First-principles data

formula  symmetry  functional  formation energy per atom [eV/atom]  observed
NpOsPt  R3m  GGA-PBE  -0.3  -
Ba3SiTeS4  I4/mcm  HSEsol  -1.8  -
β-salt of tartar  -  r2SCAN0  -1.9  K2CO3 (P21/c): formation enthalpy -1150.2 kJ/mol (powder, 298.15 K, solution calorimetry)
GdAuSb  P63/mmc  r2SCAN+rVV10  -1.0  -